Computed values

Calculations on the etch step *In + *AsH2 + HF(g) → *In-F + AsH3(g) (HF turning AsH2 into AsH3; once the site has reacted with 2 HF) on clean InAs(110) (periodic slab with a lateral area of 1.57 nm²) with HSE06-D3(BJ)//r²SCAN+rVV10 (remark: not checked against measurements) yield an adsorption energy E_ads before reaction (negative = exothermic) of -0.61 eV, an energy of the separated products relative to the separated reactants of 0.87 eV, an overall reaction energy at the best site identified (reactants and products both separated) of 0.78 eV, an energy change on forming the adsorbed products from the separated reactants of -0.27 eV and a desorption energy E_des of the volatile product of 1.14 eV. Calculations on the reaction 3 Zr(CH3)2Cp2(g) + 2 SiCl4(g) → ZrSi2(s) + 2 ZrCl4(g) + 6 C2H4(g) + 12 C2H2(g) with r²SCAN+rVV10//rev-vdW-DF2 (remark: this method missed its lab check, putting depositions too far uphill) yield a reaction energy (electronic) of 30.79 eV, a reaction free energy at 200 °C with each gas at 1 bar of 17.63 eV, a reaction free energy at 300 °C with each gas at 1 bar of 15.15 eV and a reaction free energy at 400 °C with each gas at 1 bar of 12.67 eV. Calculations on the etch step PF3(g) → F (on 2 Mg) + PF2 (on 2 Mg and 1 O), with the surface's Mg-O parted (PF3 breaking its P-F bond) on clean MgO(100) (periodic slab with a lateral area of 1.41 nm²) with r²SCAN+rVV10 (remark: the path starts from an adduct; the saddle covers only a later part of the step; the saddle may be that of another motion) yield a zero-point correction to the activation barrier (from the start of the path) of -0.01 eV. With ωB97X-D3(BJ), we obtain for gaseous Pt(CH3O)2(cod) (cod: 1,5-cyclooctadiene) a μ of 5.54 D. Calculations on CH2C(ads) → CHC(ads) + H(ads) on the Ir(100) surface with rev-vdW-DF2 (remark: this method missed its lab check) yield an Ea from the adsorbed reactant of 0.41 eV. With r²SCAN on r²SCAN+rVV10 geometries, we obtain for reacted BCl3 (split into BCl2 (on O) and CH3Cl (with CH3 from the slab, with no bond to the surface)) on α-cristobalite SiO2(101) with 4.9 OCH3 per nm² (coverage 0.61 per nm²) (remark: other products may be lower) a vacuum-level shift upon adsorption (vs. the adsorbate-free surface) of 0.39 eV. With LAK on r²SCAN geometries, we obtain for an In atom (bonded to 6 O; 3.62 Å from the defect) at an O vacancy with one H 2.8 Å away (charge -1; as H on metal; the missing O was bonded to 3 In and 1 Ga; the metals nearest to the vacant site are Ga at 1.4 Å, In at 2.0 Å, In at 2.5 Å, In at 3.6 Å and Ga at 3.9 Å) in amorphous indium gallium zinc oxide with an atomic ratio of In:Ga:Zn = 3:1:1 (remark: such values missed their lab check, which had only other elements; a learned potential made the glass; metals trap two of the electrons, and in HSE06 such forms are almost never as stable as charge +1) a ¹¹⁵In NQCC (C_Q) of -108 MHz. With r²SCAN+rVV10, we obtain for the band of the N-C stretch of CH2 bonded to C and N (mixed with the C-C stretch of CH3 bonded to C; the lower in wavenumber of 2 such; one mode per cell) at the reacting site after the step Ge-H* + Hf(NEtMe)4 → Ge-NEtMe* + HfH(NEtMe)3 on (2×1)-reconstructed Ge(100) surface with each dimer atom capped by a single H (lateral cell size 1.3 nm²) (remark: not checked against measurements; the product may have lower forms) an IR band intensity per simulation cell (electric field along the surface normal) of 11 km/mol. With r2SCAN meta-GGA, we obtain for an O dangling bond (backed by one Si) with added CH3 near the interface of SiO2 on the polar faces of 4H-SiC (3.3 Å into a-SiO2 from interface 1, SiO2/4H-SiC(0001) (Si face)) (remark: one site in one model; one charge is only metastable; a lower structure may be missing; the carrier is trapped on other atoms nearby; the same calculation in HSE06 missed its lab check) a +1/0 CTL referenced to the 4H-SiC VBM of -0.09 eV. Calculations on Ruddlesden-Popper Sr5Ti4O13 with 4 Ba for Sr in 2 formula units (lowest arrangement found, stress-free, space group Fmm2) with r²SCAN+rVV10 (remark: not checked against measurements) yield a Ba effective coordination number of 12.0, a maximum displacement of barium atoms from their ideal sites of 0.04 angstrom, an average Ti bond length of 1.965 angstrom, a shortest Ti bond length of 1.899 angstrom, a Ti effective coordination number of 5.8 and a maximum displacement of titanium atoms from their ideal sites of 0.12 angstrom. With r²SCAN+rVV10, we obtain for the reaction O-H* + Ga2Cl6 → O-Ga2Cl5* + HCl (first ligand exchange) on α-phase Al2O3(0001) surface after hydroxylation, with an areal density of bridging OH of 15.3 nm⁻² (1.37 nm² slab cell) (remark: this method missed its lab check on barriers; a barrierless path may exist; a higher saddle may lie on the way; other bonds change too) an Ea,rev (from adsorbed products) of 0.50 eV. Calculations on a vacancy–vacancy defect pair (Va_O–Va_O) in monoclinic HfO2 (P21/c, no. 14) (O sites with 4 Hf ligands, mean bond length 2.20 Å, and 3 Hf ligands, mean bond length 2.08 Å, net spin moment 0 μB when the charge is +2 and 1 μB when it is +1, metastable geometry at charge +2) with HSE06 hybrid DFT (remark: the pair isn't bound at some charges) yield a (+/2+) level relative to the valence band maximum of 3.63 eV and a (+/2+) level's depth below the conduction band minimum of 2.09 eV. Calculations on SiF3 adsorbed on the Si-terminated NbSi2(10-12) surface pre-covered by 5.2 Cl nm⁻² (simulation cell of 1.53 nm² in the surface plane) with optB88-vdW//rev-vdW-DF2 (remark: the same calculation in rev-vdW-DF2 missed its lab check on clean surfaces) yield a formation energy referenced to gas-phase HF, SiH4 and H2 of -4.53 eV and an adsorption energy difference from the bare surface (positive if weaker) of 0.05 eV. With RPBE//r²SCAN+rVV10, we obtain for the reaction N-H* + InCp → N-In* + CpH (first ligand exchange) on β-Si3N4(0001) with 6.0 NH2 and 6.0 NH per nm² (1.50 nm² cell) (remark: not checked against measurements) an adsorption energy E_ads of the reactant (negative = exothermic) of 0.24 eV, an energy of the separated products relative to the separated reactants of 1.05 eV, an energy of the separated products relative to the separated reactants for the best site identified of 1.17 eV, a pre-desorption reaction energy E_rxn (vs. separated reactants) of 1.27 eV and an E_des of the gas-phase product of -0.23 eV. Calculations on defect complex V_O + 2 F near the heterointerface of a monoclinic HfO2(001) film on amorphous SiO2 (2.0 angstroms inside the SiO2 (amorphous) from interface 1) with HSE06 hybrid DFT (remark: one site in one model; not checked against measurements) yield a passivation reaction energy (negative if exothermic) exchanging atoms with F2 molecules (Fermi level at mid-gap of monoclinic HfO2) of -7.62 eV and a passivation reaction energy (negative if exothermic) from 2 HF, releasing H2 (Fermi level at mid-gap of monoclinic HfO2) of -1.81 eV. With detailed balance with unit sticking on r²SCAN+rVV10//rev-vdW-DF2, we obtain for CO2 adsorbed on Al/Cu-terminated η2-CuAl(001) (axes b < c < a) (remark: the same calculation in rev-vdW-DF2 missed its lab check on binding energies) a log10 of the rate constant for desorption in s⁻¹ at 200 °C of -0.6, a log10 of the rate constant for desorption in s⁻¹ at 300 °C of 2.4 and a log10 of the rate constant for desorption in s⁻¹ at 400 °C of 4.5. With r2SCAN meta-GGA, we obtain for a Zn atom (bonded to 4 O; 3.37 Å from the defect) at an O vacancy (charge 0; the missing O was bonded to 1 In and 3 Zn; nearest metals Zn at 1.7 Å, Zn at 1.9 Å, Zn at 2.0 Å, In at 2.6 Å and Zn at 3.1 Å) in amorphous In-Zn oxide (In:Zn = 1:5) (remark: such values missed their lab check; a learned potential made the glass; it may ionize in a larger cell) a ⁶⁷Zn NMR quadrupolar coupling parameter C_Q of -7.6 MHz and an EFG asymmetry parameter η of 0.74. With r²SCAN+rVV10//rev-vdW-DF2, we obtain for the reaction Cu(dmap)2* → Cu(CH3N(CH3)CH2CH(CH2)O)(dmap)* + H* on Al-terminated θ-CuAl2(001) (dmap: 1-dimethylamino-2-propoxide) (remark: the same calculation in rev-vdW-DF2 missed its lab check; a bond is so stretched that an adsorbate may be little more than its pieces) an Ea from the adsorbed reactant of 1.95 eV. Calculations on the band of the bend of OH bonded to In and Zn (the higher in wavenumber of 2 such; one mode per cell) at the reacting site before the step O-H* + O-SiH2(NEt2)* → (O)2SiH2* + HNEt2 (earlier: SiH2(NEt2)2 binds at O-H and loses NEt2 as HNEt2) on amorphous InGaZnO4 with a surface OH density of 6.9 nm⁻² (lateral cell size 1.2 nm²) with r²SCAN+rVV10 (remark: not checked against measurements; one small patch, and a learned potential made the glass) yield an IR band intensity per simulation cell (electric field along the surface normal) of 0.0 km/mol. With HSE06 on r²SCAN geometries, we obtain for a Zn atom (bonded to 4 O; 3.54 Å from the defect) at an O vacancy holding one H (charge -1; as H on metal; the missing O was bonded to 1 In, 1 Ga and 2 Zn; nearest metals Zn at 1.9 Å, Zn at 2.0 Å, Ga at 2.0 Å, In at 2.2 Å and Zn at 2.8 Å) in amorphous indium gallium zinc oxide with an atomic ratio of In:Ga:Zn = 1:3:6 (remark: such values missed their lab check; a learned potential made the glass; it may ionize in a larger cell; metals trap two of the electrons, and in HSE06 such forms are almost never as stable as charge +1) a ⁶⁷Zn NMR quadrupolar coupling parameter C_Q of 12.5 MHz. Calculations on a Sc–vacancy defect pair (Sc_Si–Va_Si) in 4H-SiC (Si_k–Si_k site pair, M(q = 0) = 1 μ_B, M(q = -1) = 2 μ_B) with r2SCAN meta-GGA (remark: the same atoms are lower as another defect; the spin is unsure; may be a broken-symmetry spin state; this method missed its lab check) yield a (-/0) level relative to the valence band maximum of 0.81 eV and a (-/0) level's depth below the conduction band minimum of 1.80 eV. Calculations on the reaction Ni(CH2CHCH2)Cp(g) + 8 HCOOH(g) → Ni(s) + 16 CO(g) + 13 H2(g) with ωB97M(2) with measured sublimation enthalpies (remark: the same calculation in ωB97M-V missed its lab check) yield a 298 K reaction enthalpy of 12.12 eV. Calculations on AlTi (P4/mmm, no. 123) (L1_0 structure, deformed only along the normal to (100), lattice in the plane held) with r2SCAN meta-GGA (remark: not checked against measurements; run without spin, though a magnetic state lies lower at the highest stress; approximate; only a few wavevectors were tested) yield a soft-phonon-limited theoretical strength (true stress) of 24.0 GPa and a tensile ε_eng at instability onset of 20.4 %. With r²SCAN molecular dynamics, we obtain for the recoil ejection of Ga(OH) from the surface of GaN(10-10), with one OH on each top Ga and one H on each top N (kick along the outward normal to the group Ga(OH) as a whole, which has 3 Ga-N bonds to the surface and whose Ga lies 2.15 Å below the highest atom, 0.99 nm² cell at 0 K, one trajectory after a recoil of 12.06 eV) a pull-back force on Ga(OH) at 139.3 fs of -0.18 eV/Å. With PBE0-D3(BJ)/SMD//B3LYP-D4 with 12 explicit outer waters, we obtain for the formation of [Ge(C3H2O4)2(OH)2]²⁻ and 2 H2O from [Ge(C3H2O4)(OH)4]²⁻ and C3H4O4 in aqueous solution (ligand, in any protonation state: malonate) (remark: not checked against measurements, and ωB97M-V/SMD's mean absolute error on binding constants is 2.5 log units; a species often fell apart among outer waters) a log K at 25 °C of 8.5. With HSE06 (partly with r²SCAN force constants) + T-matrix and Boltzmann transport, we obtain for the O vacancy in monoclinic ZrO2 (P21/c, no. 14) (3-fold O site, q = 0, 1e20 cm⁻³ defects, isotropic average) (remark: the same calculation in r2SCAN missed its lab check; the change in the bonds probably reaches beyond the atoms calculated; the host's anharmonic force constants fit less well than usual; a lower structure may have been missed; this charge state may not be the stable one) a lattice thermal conductivity (LTC) at T = 200 K of 14.5 W/mK, a lattice thermal conductivity (LTC) at T = 400 K of 7.34 W/mK and a lattice thermal conductivity (LTC) at T = 600 K of 5.16 W/mK. Calculations on Pmc21 MgZnO2 doped with 2.6×10^21 cm^-3 Ga on Zn sites (12.5% substitution) (chemically ordered alloy, periodic neutral impurities, r2SCAN lattice of the undoped host, spin-orbit coupling neglected) with HSE06 on r²SCAN geometries (remark: not checked against measurements) yield a Fermi level position above the conduction band edge of the undoped host in the rigid-band approximation (RBA) at the same electron count of 1.589 eV and a density of states at EF with the host bands unperturbed and EF shifted to give the same electron concentration of 3.3e+21 per eV per cm³. With PBEsol ΔSCF on HSE06 geometries, we obtain for a Si atom (bonded to 1 F at 1.58 Å, 2 O at 1.64 to 1.66 Å and 1 N at 1.76 Å; bonded to the added F; 2.4 Å into the amorphous Si4O5N2 from the interface) at an O vacancy with added F (charge -1; 2.1 Å into the amorphous Si4O5N2 from the interface) in a stack of (001)Si/Si4O5N2 structure (remark: atoms' shifts narrowly missed their lab check; one small model of the interface; the frozen core made Si's shifts 12% too large in test molecules) a Si 2p core-level shift relative to the same atom in the defect-free structure of -0.12 eV, a contribution of initial-state effects to the silicon 2p XPS shift compared with the same atom without the defect of -0.09 eV and a Si 2p ΔBE, final-state part (with defect minus without, same atom) of -0.03 eV. Calculations on a layer of F adatoms on Ru(10-10) (10.1 at./nm² of F) with rev-vdW-DF2 (remark: this method missed its lab check on pure metals) yield an E_ads per F atom vs. gas-phase HF − ½ H2, negative when exothermic of -0.42 eV. Calculations on Hf0.5Zr0.5O2 + 12.5 at.% Sc (cation basis), orthorhombic Pbca, antipolar, with 3.12% of O sites empty to balance the dopant charge (in-plane cell vectors of the polar phase's (111) plane scaled by 0% biaxial strain, own orientation of lowest energy, one special quasi-random Hf14Zr14Sc4O62 cell) with DFT-LDA (remark: not checked against measurements) yield a total energy difference with respect to the Pca2_1 ferroelectric film of -5.5 meV per formula unit. With ωB97X-D3(BJ), we obtain for the gas-phase ligand-exchange reaction SnCl2 + Al(C2H5)3 → Sn(C2H5)Cl + Al(C2H5)2Cl an entropy of reaction at 298 K and 1 bar of 11.2 J/(mol K) and a vibrational zero-point term in ΔrH of 2.6 kJ mol⁻¹. With r²SCAN with half a core hole, we obtain for an O atom (neighbours Ga at 1.87 Å (which has 5 O), In at 2.08 Å (4 O), In at 2.21 Å (5 O); 1.61 Å from the defect) at an O vacancy (charge +2; the missing O was bonded to 2 In, 1 Ga and 1 Zn; nearest metals In at 2.1 Å, Ga at 2.4 Å, In at 2.7 Å, Zn at 2.7 Å and In at 3.5 Å) in amorphous indium gallium zinc oxide with an atomic ratio of In:Ga:Zn = 2:1:1 (remark: such values missed their lab check; a learned potential made the glass) an O K-edge absorption onset shift relative to the same atom without the defect of -0.09 eV and a shift of the intensity-weighted mean energy of the O K-edge absorption vs. the same atom with the defect absent of -0.24 eV.